compound & symmetry & case & functional & result \\
\hline
ZnBaAsF & P4/nmm & in the SrZnAsF lattice & HSE06 & calculated minimum direct band gap 0.978 eV \\
AlBN2 & Pm & - & r²SCAN+rVV10 & lowest zone-center optical phonon frequency (negative if imaginary) 281.6 cm-1 \\
SrGeSn$_2$O$_6$ & Imm2 & - & LDA & calculated minimum direct band gap 2.252 eV \\
Zn$_2$HgCd$_5$Se$_8$ & P3m1 & - & PET-OMAD-S (machine-learned potential) & bulk modulus 53 GPa \\